When an O–S defect pair (O_N–S_N) in gallium mononitride (overall spin moment 1 μB when the defect charge is +1, 0 μB when it is 0) is calculated with DD-r2SCAN (remark: one charge is never the lowest (negative U); the pair isn't bound at some charges; one vibration describes it poorly; such values missed their lab check), the Huang–Rhys factor on the q = +1 potential energy surface, starting from the q = 0 structure is 45, the ħω_eff, charge state q = +1, along the +1/0 configuration coordinate is 27 meV, the ħω_eff, charge state q = 0, along the +1/0 configuration coordinate is 28 meV and the PL band width W(0 K) for hole capture by the 0 state is 0.45 eV.

When interstitial O in HfZrO4 (space group Pc) (net spin 0 μB at charge +2 and 1 μB at charge +1, in a metastable form at charge +2) is calculated with HISS (remark: a lower electronic state was found; one charge is never the lowest (negative U); one vibration describes it poorly; such values missed their lab check), the Huang–Rhys factor on the q = +2 potential energy surface, starting from the q = +1 structure is 31, the ħω_eff, charge state q = +2, along the +2/+1 configuration coordinate is 69 meV, the Huang–Rhys factor on the q = +1 potential energy surface, starting from the q = +2 structure is 150 and the ħω_eff, charge state q = +1, along the +2/+1 configuration coordinate is 31 meV.

We ran DD-r2SCAN on an O–vacancy defect pair (O_As–V_As) in gallium monoarsenide (spin-polarized, total moment 1 μB at charge state -1 and 0 μB at charge state -2, not the lowest-energy structure but a metastable one at charge state -1) (remark: one charge is never the lowest (negative U); the same atoms are lower as another defect; one vibration describes it poorly; such values missed their lab check) and found that its Huang–Rhys factor on the q = -1 potential energy surface, starting from the q = -2 structure is 44, its ħω_eff, charge state q = -1, along the -1/-2 configuration coordinate is 8 meV, its Huang–Rhys factor on the q = -2 potential energy surface, starting from the q = -1 structure is 40, its ħω_eff, charge state q = -2, along the -1/-2 configuration coordinate is 14 meV and its PL band width W(0 K) for hole capture by the -2 state is 0.11 eV.

When an Al–N defect pair (Al_Si–N_Si) in elemental silicon (overall spin moment 0 μB when the defect charge is 0, 1 μB when it is -1) is calculated with HISS (remark: one vibration describes it poorly; such values missed their lab check), the Huang–Rhys factor on the q = 0 potential energy surface, starting from the q = -1 structure is 17, the ħω_eff, charge state q = 0, along the 0/-1 configuration coordinate is 45 meV, the Huang–Rhys factor on the q = -1 potential energy surface, starting from the q = 0 structure is 17, the ħω_eff, charge state q = -1, along the 0/-1 configuration coordinate is 22 meV and the PL band width W(0 K) for hole capture by the -1 state is 0.09 eV.

When a Mg–F defect pair (Mg_Si–F_i) in 4H-carborundum (space group P63mc, #186) (at the h site of Si, total magnetic moment 0 μ_B for q = -1 and 1 μ_B for q = -2, metastable configuration for q = -1) is calculated with HSE06 (remark: a lower electronic state was found; one charge is never the lowest (negative U); one vibration describes it poorly; such values missed their lab check), the Huang–Rhys factor on the q = -1 potential energy surface, starting from the q = -2 structure is 40, the ħω_eff, charge state q = -1, along the -1/-2 configuration coordinate is 40 meV and the ħω_eff, charge state q = -2, along the -1/-2 configuration coordinate is 47 meV.

When a Li–N defect pair (Li_Zn–N_O) in indium gallium zinc oxide (space group P2/m, #10) (with an ordered cation distribution, O site with local environment 2 Ga + 2 Zn, mean neighbour distance 2.03 Å, net spin moment 2 μB when the charge is +2 and 1 μB when it is +1, in a metastable geometry when it is +1) is calculated with HISS (remark: one charge is never the lowest (negative U); one vibration describes it poorly; such values missed their lab check), the Huang–Rhys factor on the q = +2 potential energy surface, starting from the q = +1 structure is 72, the ħω_eff, charge state q = +2, along the +2/+1 configuration coordinate is 21 meV, the Huang–Rhys factor on the q = +1 potential energy surface, starting from the q = +2 structure is 49, the ħω_eff, charge state q = +1, along the +2/+1 configuration coordinate is 30 meV and the spectral width of the emission at T = 0 K (e⁻ capture, initial q = +2) is 0.45 eV.

We ran HSE06 on Ir on Zn's site in wurtzite ZnO (space group P63mc) (net spin 2 μB at charge +1 and 3 μB at charge 0) (remark: a lower electronic state was found; one vibration describes it poorly; from an extrapolated curve; such values missed their lab check) and found that its Huang–Rhys factor on the q = 0 potential energy surface, starting from the q = +1 structure is 60.

We ran r2SCAN on O-site N (N_O) in c-diindium trioxide (overall spin moment 0 μB when the defect charge is +1, 1 μB when it is 0) (remark: one charge is never the lowest (negative U); one vibration describes it poorly; from an extrapolated curve; such values missed their lab check) and found that its Huang–Rhys factor on the q = +1 potential energy surface, starting from the q = 0 structure is 23 and its Huang–Rhys factor on the q = 0 potential energy surface, starting from the q = +1 structure is 93.